Simulation summary

- GeSeS in P21/c, at 300 K: r²SCAN+rVV10 frequency at which the normalised accumulated lattice thermal conductivity reaches 50% 35 1/cm, frequency at which the normalised accumulated lattice thermal conductivity reaches 90% 111 1/cm
- triclinic AgMgF$_6$ in P$\bar{1}$, T = 300 K: r2SCAN meta-GGA frequency at which the normalised accumulated lattice thermal conductivity reaches 50% 64 1/cm, frequency at which the normalised accumulated lattice thermal conductivity reaches 90% 186 1/cm
- cubic titanium monocarbide, T = 300 K: r2SCAN meta-GGA frequency at which the normalised accumulated lattice thermal conductivity reaches 50% 208 1/cm, frequency at which the normalised accumulated lattice thermal conductivity reaches 90% 373 1/cm
- monoclinic protactinium oxytribromide (PaOBr$_3$) in C2/m, T = 300 K: r²SCAN+rVV10 frequency at which the normalised accumulated lattice thermal conductivity reaches 50% 78 1/cm, frequency at which the normalised accumulated lattice thermal conductivity reaches 90% 491 1/cm
- cubic barium iron tantalate (Ba$_2$FeTaO$_6$) in Fm$\bar{3}$m, T = 300 K: r²SCAN+U frequency at which the normalised accumulated lattice thermal conductivity reaches 50% 82 1/cm, frequency at which the normalised accumulated lattice thermal conductivity reaches 90% 311 1/cm
- orthorhombic CaGd$_2$O$_4$ in Pnma, T = 300 K: r2SCAN meta-GGA frequency at which the normalised accumulated lattice thermal conductivity reaches 50% 66 1/cm, frequency at which the normalised accumulated lattice thermal conductivity reaches 90% 184 1/cm
- tetragonal Ca$_2$PtN$_2$ in I4/mmm, T = 300 K: r2SCAN meta-GGA frequency at which the normalised accumulated lattice thermal conductivity reaches 50% 60 1/cm, frequency at which the normalised accumulated lattice thermal conductivity reaches 90% 193 1/cm
- BiCoSeO6 in P-31c, at 300 K: r²SCAN+U frequency at which the normalised accumulated lattice thermal conductivity reaches 50% 86 1/cm, frequency at which the normalised accumulated lattice thermal conductivity reaches 90% 349 1/cm
- tetragonal MnGe$_2$O$_6$ in P4$_2$/mnm, T = 600 K: r²SCAN+U frequency at which the normalised accumulated lattice thermal conductivity reaches 50% 123 1/cm, frequency at which the normalised accumulated lattice thermal conductivity reaches 90% 291 1/cm
- trigonal LaGaIrO$_6$ in P$\bar{3}$1c, T = 600 K: r2SCAN meta-GGA frequency at which the normalised accumulated lattice thermal conductivity reaches 50% 56 1/cm, frequency at which the normalised accumulated lattice thermal conductivity reaches 90% 168 1/cm
- orthorhombic AuAlSe$_2$ in Ibam, T = 600 K: r²SCAN+rVV10 frequency at which the normalised accumulated lattice thermal conductivity reaches 50% 34 1/cm, frequency at which the normalised accumulated lattice thermal conductivity reaches 90% 151 1/cm
- orthorhombic Gd$_5$Y$_3$O$_{12}$ in I2$_1$2$_1$2$_1$, T = 300 K: r2SCAN meta-GGA frequency at which the normalised accumulated lattice thermal conductivity reaches 50% 47 1/cm, frequency at which the normalised accumulated lattice thermal conductivity reaches 90% 93 1/cm